Computed values

* cubic francium protactinium oxide FrPaO3 in Pm-3m, no. 221: r²SCAN+rVV10 theoretical density 9.50 g/cc
* cubic niobium aluminum carbide Nb3Al2C(110) surface in P4132, no. 213: r²SCAN+rVV10 work function φ 4.13 eV
* trigonal rhenium technetium carbide Re4TcC3 in P3m1, no. 156: r2SCAN meta-GGA atomic volume 11.1 A^3/atom
* rhombohedral LaAg3Sb2S6(11-23) surface in R3, no. 146: r²SCAN+rVV10 specific surface energy 0.39 J/m²
* rhombohedral Cs4Rb8Cu12V7SbO32 in R3m, no. 160: r2SCAN meta-GGA theoretical band gap Eg 2.17 eV
* hexagonal Sr-Pd-Be compound SrPd3Be2 in P6/mmm, no. 191: r2SCAN meta-GGA atomic volume 15.7 A^3/atom
* orthorhombic indium chloride InCl in Cmcm, no. 63: r²SCAN+rVV10 modulus of rigidity 9 GPa, Young's modulus of elasticity 23 GPa
* monoclinic copper gold vanadium oxide CuAu2V3O12 in C2/c, no. 15: r²SCAN+U theoretical density 4.83 g/cc, formation energy ΔEcp relative to the most competing phases 70 meV atom⁻¹
* cubic Cu6Ge4Si6P12S in I-43m, no. 217: r²SCAN+rVV10 formation energy per atom -0.20 eV/atom
* orthorhombic SiB2O5 in Pna21, no. 33: r2SCAN meta-GGA theoretical band gap Eg 7.15 eV
* PbGaF7 in Imma: r²SCAN+rVV10 atomic volume 15.1 A^3/atom
* hexagonal Y-Sc compound YSc2(10-11) surface in P6/mmm, no. 191: PET-MAD, on structures that it relaxed and DFT didn't (remark: on (10−11), C next to Sc, H to Sc and Y) activation energy for dissociative chemisorption of CH4(g) (ML potential energies and geometries) 0.24 eV, CH4 dissociation barrier from the adsorbed state, with energies and relaxed structures from a machine-learned interatomic potential 0.44 eV, CH4 dissociation TS energy from a machine-learning potential on structures it optimized 0.24 eV
* triclinic Mg13Cd7Zn14SnSe35 in P1, no. 1: HSEsol theoretical density 4.65 g/cc
* CuAsTe in Pnma, (100) surface: RPBE (remark: on (100), next to As, Cu and Te) RPBE dissociative adsorption energy of O2 (adjacent fragments) -0.81 eV
* H6SiC2P2O6 in P63: r²SCAN+rVV10 theoretical density 1.98 g/cc, formation energy ΔEcp relative to the most competing phases -6 meV atom⁻¹, cohesive energy 4.87 eV/atom
* orthorhombic Al5As3S3(010) surface in I212121, no. 24: r²SCAN+rVV10 ionization potential (IP) 6.39 eV
* rhombohedral Cu6AuGa3Al4O14 in R3, no. 146: r2SCAN meta-GGA atomic volume 10.5 A^3/atom
* monoclinic nickel cobalt oxide Ni9Co2O12(11-1) surface in C2/m, no. 12: r²SCAN+U specific surface energy 1.87 J/m²
* orthorhombic BaLuHO2 in P212121, no. 19: r2SCAN meta-GGA formation energy per atom -2.67 eV/atom
* sillimanite (Al2SiO5) in Pnma, no. 62: HSE06 hybrid DFT net spin moment 0.00 μB per atom
* orthorhombic rubidium calcium rhenium oxide RbCaReO5 in Cmcm, no. 63: r2SCAN meta-GGA modulus of rigidity 11 GPa, Young's modulus of elasticity 28 GPa
* tetragonal indium telluride In2Te5 in I4/m, no. 87: r²SCAN+rVV10 formation energy per atom -0.31 eV/atom [measured: In2Te5 (phase not stated): formation enthalpy -175.3 kJ/mol (298.15 K)]
* monoclinic Sr-Pt-Zn compound Sr5Pt2Zn5 in C2/m, no. 12: r2SCAN meta-GGA atomic volume 27.3 A^3/atom
* triclinic Ca4Sc7HfZr4AsS23 in P1, no. 1, neutral S vacancy defect, S-rich chemical potentials: r²SCAN+rVV10 formation energy 3.94 eV
* Lu2FeCo5B2 in P4/mbm: r2SCAN meta-GGA formation energy per atom -0.31 eV/atom
* orthorhombic Hf-Cd compound HfCd in Cmcm, no. 63: DFT (PBEsol) net spin moment 0.00 μB per atom
* orthorhombic indium selenide In4Se5 in Pbcm, no. 57: HSE06 hybrid DFT theoretical smallest valence-to-conduction band separation at the same k-point 2.31 eV
* monoclinic CsK6Lu7Hf5O24 in C2/m, no. 12: r2SCAN meta-GGA atomic volume 17.4 A^3/atom
* cubic manganese titanium nitride MnTi3N4 in Pm-3m, no. 221: r2SCAN meta-GGA net spin moment 0.44 μB per atom
* tetragonal lanthanum rhenium osmium silicide LaReOsSi2 in I-4m2, no. 119: r2SCAN meta-GGA atomic volume 18.2 A^3/atom
* L12 Cu3Al(111) surface: r2SCAN meta-GGA work function φ 4.86 eV
* rhombohedral AlSiTe in R-3m, no. 166, temperature: 300, carriers: electrons, doping: 19: phonons at Γ and the response to a field (r²SCAN+D4) relative permittivity εr (static, AMSET input) 9.2, effective polar optical phonon energy ħω_po 38 meV